Nb5Se8 (C2/m)
functional: DFT-r2SCAN
net magnetization: 0.056 T
spin polarization P at the Fermi energy: 46 %

KTl2BiBr6 (R3, no. 146)
functional: DFT-HSE06
calculated E_gap: 4.0 eV

CdPaCl6 (R-3, no. 148)
functional: r²SCAN+rVV10
mean Bader atomic volume of cadmium: 15.8 Å^3
mean Bader atomic volume of protactinium: 19.7 Å^3
mean Bader atomic volume of chlorine: 30.3 Å^3

Te2Br (Pnma)
functional: r²SCAN+rVV10 shifted to the HSE06 gap
na(589 nm): 4.41
nb(589 nm): 4.82
refractive index at 589 nm for light polarized along c: 4.94

Mg2CuZn3 (R-3m)
functional: DFT-r2SCAN
volume-normalized absorption cross section of a small nanosphere in water (400–700 nm): 8.8 μm²/μm³
volume-normalized absorption cross section of a small nanosphere in water (700–1350 nm): 2.7 μm²/μm³

C22H30CdCl2N10O6S2 (P-1, no. 2)
functional: r²SCAN+rVV10
electron density-of-states effective mass: 6.0 m_0
conduction-band effective DOS at 300 K: 3.7e+20 per cm³
energy separation to the next conduction band: 0.05 eV
mh: 4.5 m_0
mdh*: 6.8 m_0
effective density of states in the valence band at 300 K: 4.5e+20 per cm³

Mg3Al4Ge2 (P-62m)
functional: DFT-r2SCAN
bulk modulus B: 70 GPa

Tl2ScPaSe4 (P2/m, no. 10)
functional: r²SCAN+rVV10
ħω_p: 1.07 eV
RMS Fermi velocity: 1.73 ×10⁵ m/s
bulk resistivity × electron mean free path: 78.8 ×10⁻¹⁶ Ω m²
minimum unscreened plasma frequency: 0.94 eV
maximum Drude plasma frequency: 1.16 eV
resistivity–mean free path product along the best axis: 69.1 ×10⁻¹⁶ Ω m²

K4IrO4 (C2/m, no. 12)
functional: DFT-r2SCAN
stiffness coefficient c46: 3.9 GPa

Ra2MgPoO6 (Fm-3m, no. 225)
functional: DFT-r2SCAN
minimum polonium–oxygen bond distance d_min: 2.06 angstrom
minimum magnesium–oxygen bond distance d_min: 2.15 angstrom
minimum radium–oxygen bond distance d_min: 2.98 angstrom

Hf2Cr4Al3C3 (C2/c, no. 15)
functional: DFT-r2SCAN
bulk modulus B: 151 GPa

BaScSb (P4/nmm, no. 129)
functional: r²SCAN+rVV10
ħω_p: 1.78 eV
RMS Fermi velocity: 2.59 ×10⁵ m/s
bulk resistivity × electron mean free path: 46.6 ×10⁻¹⁶ Ω m²
minimum unscreened plasma frequency: 1.65 eV
maximum Drude plasma frequency: 1.84 eV
resistivity–mean free path product along the best axis: 45.9 ×10⁻¹⁶ Ω m²

Ag2Zr3OF12 (R-3m, no. 166)
functional: r²SCAN shifted to the HSE06 gap
refractive index in the long-wavelength limit: 1.67
ε∞: 2.78
index of refraction n for 589 nm light: 1.68
static electronic birefringence: 0.022
Δn at 589 nm: 0.023
Vd: 63

Ga2TaNb2S6 (R32, no. 155)
functional: r²SCAN+rVV10
Vzz(S): 2.69 ×10²¹ V/m²
sulfur electric field gradient (EFG) asymmetry parameter: 0.59
S quadrupolar coupling magnitude: 4.52 MHz
highest NQR transition frequency for S: 2.39 MHz

Ti3Fe4Si4 (Immm, no. 71)
functional: DFT-r2SCAN
remark: metallic, and in good metals electrons carry most of the heat
B/G: 1.73
speed of longitudinal sound waves: 7.04 km s⁻¹
shear sound velocity: 4.02 km s⁻¹
Debye velocity: 4.47 km s⁻¹
Debye characteristic temperature: 562 K
glass limit of κ_lat: 1.5 W/(m·K)

YMgAu2 (Fm-3m)
functional: DFT-r2SCAN
Fermi-level density of states: 0.47 per eV per atom

strontium zirconium oxide (SrZrO3) (R-3, no. 148)
functional: DFT-r2SCAN
heat of formation: -3.5 eV/atom
experiment: SrZrO3 (Pnma): formation enthalpy -1767.3 kJ/mol, or -3.6634 eV/atom (298 K)

Heusler Fe2TiSn (Fm-3m)
functional: DFT-r2SCAN
θCW: 551 K

Sn6PTe3Se2 (C2/m, no. 12)
functional: r²SCAN+rVV10
partial DOS of Sn 5s states at EF per eV and Sn atom: 0.15
partial DOS of Sn 5p states at EF per eV and Sn atom: 0.14
partial DOS of P 3p states at EF per eV and P atom: 0.41
partial DOS of Te 5s states at EF per eV and Te atom: 0.017
partial DOS of Te 5p states at EF per eV and Te atom: 0.28
partial DOS of Se 4p states at EF per eV and Se atom: 0.26

Hf2GaTe (Cmcm, no. 63)
functional: r²SCAN+rVV10
reflectance dip wavelength: 440 nm
reflectance at the dip minimum: 38 %

SrAl12 (I4/mmm, no. 139)
functional: DFT-r2SCAN
unscreened Drude plasma energy: 7.27 eV
lowest of the three principal unscreened plasma energies: 6.97 eV
lowest-energy plasmon: 14.56 eV
LSPR quality factor −ε′/ε″ (λ = 633 nm): 1.3
solar-weighted absorptance of an optically thick sample: 15 %
daylight transmission at 10 nm thickness: 9 %

NaSc4F12 (I4/mmm)
functional: DFT-r2SCAN
ρλ along the worst axis: 235 ×10⁻¹⁶ Ω m²
spin polarization P of the electric current: 100 %

K2Al(IO3)6 (R-3, no. 148)
functional: DFT-r2SCAN
ħω_p: 0.47 eV
RMS Fermi velocity: 0.70 ×10⁵ m/s
bulk resistivity × electron mean free path: 184 ×10⁻¹⁶ Ω m²
minimum unscreened plasma frequency: 0.33 eV
maximum Drude plasma frequency: 0.52 eV
resistivity–mean free path product along the best axis: 156 ×10⁻¹⁶ Ω m²

Rb2Np(PO4)2 (P-3, no. 147)
functional: r²SCAN+U
Np atomic magnetic moment μ(Np): 2.63 μ_B

CrMnRu (Imma)
functional: DFT-r2SCAN
ρλ along the worst axis: 14.5 ×10⁻¹⁶ Ω m²
spin polarization P of the electric current: 13 %

Cs2Ca2P6O18·2H2O (P21/c, no. 14)
functional: DFT-r2SCAN
O 2p PDOS per atom integrated over occupied states: 5.1
DOS-weighted average of E − E_VBM over occupied O 2p states: -2.57 eV

Cs2LiCu2Br6 (C2/m, no. 12)
functional: r²SCAN+U+rVV10
mean Bader atomic volume of cesium: 38.5 Å^3
mean Bader atomic volume of lithium: 3.9 Å^3
mean Bader atomic volume of copper: 13.8 Å^3
mean Bader atomic volume of bromine: 36.8 Å^3

NbCo3Ga2 (P4/mmm, no. 123)
functional: DFT-r2SCAN
ε2^inter(3 eV): 14
ε2^inter(5 eV): 12

LaYPd4Sn2 (P-6m2, no. 187)
functional: DFT-r2SCAN
stiffness coefficient c11: 176 GPa
stiffness coefficient c12: 88.6 GPa
stiffness coefficient c13: 71.7 GPa
stiffness coefficient c33: 130 GPa
stiffness coefficient c44: 35.5 GPa

GaAl4Sb5 (Imm2, no. 44)
functional: r²SCAN+rVV10
valence-band separation Ev1 − Ev2: 0.00 eV

NaTlFe2Cl8 (C2/m, no. 12)
functional: r²SCAN+U+rVV10
heat of formation: -1.2 eV/atom

MnAl3 (P42/mnm, no. 136)
functional: DFT-r2SCAN
magnetization M: 0.0 μ_B/atom